DFT results

Formula; Symmetry; Functional; Absolute RPA energy difference relative to the PbFCl-type structure [meV/atom]
half-Heusler MgPtSb; F-43m, cubic; derived from the RPA on a second structure type (on r2SCAN's orbitals); 194